Simulation summary

BaPdAs (space group #187), (11-20) surface, 6.5 Å film
functional: r2SCAN meta-GGA
work function Φ: 3.02 eV

TaPd2, thin film exposing the (001) face, about 12 Å thick
functional: DFT-LDA
work function Φ: 5.46 eV

NaFeH3 (space group P63/mmc), (11-20) surface, 5.0 Å film
functional: DFT (PBEsol)
work function Φ: 3.04 eV

ZrFe4Si2 (space group #136), (100) surface, 6.8 Å film
functional: r2SCAN meta-GGA
remark: doubtful
work function Φ: 4.54 eV

NbIrIn (space group #189), (10-10) surface, 20.0 Å film
functional: DFT-LDA
work function Φ: 4.41 eV

La3Bi2Se, thin film exposing the (10-10) face, about 12 Å thick (on the ordered crystal's own axes), with Mo for the outermost Bi
functional: DFT (PBEsol)
work function Φ: 3.06 eV

YSc5S6 (space group #12), (010) surface, 11.0 Å film
functional: r2SCAN+SOC
work function Φ: 2.92 eV

Z-phase NbCrN, (101) surface, 11.1 Å film
functional: r2SCAN+rVV10
work function Φ: 4.33 eV

Nb4AlB (space group #124), (101) surface, 7.7 Å film
functional: r2SCAN+rVV10
work function Φ: 3.87 eV

Sc3AuAl2 (space group P4/mmm), (110) surface, 4.8 Å film
functional: r2SCAN meta-GGA
work function Φ: 3.43 eV

Ir3PtAl4 (space group #123), (110) surface, 6.2 Å film
functional: HISS
work function Φ: 4.98 eV

MoB (molybdenum monoboride), thin film exposing the (100) face, about 8 Å thick, with Ta for the outermost Mo
functional: r2SCAN meta-GGA
work function Φ: 4.62 eV

ThCr2Si2-type GdIr2Si2, (100) surface, 4.0 Å film
functional: r2SCAN meta-GGA
remark: not the ground state
work function Φ: 4.49 eV

PuTe2 (plutonium ditelluride) (space group #129), (001) surface, 8.7 Å film
functional: DFT (PBEsol)
work function Φ: 4.66 eV

Ti2CSb (space group #194), (10-10) surface, 5.6 Å film
functional: DFT (PBEsol)
work function Φ: 3.24 eV

MgRhIn2 (space group #63), (001) surface, 16.8 Å film
functional: DFT-LDA
work function Φ: 3.98 eV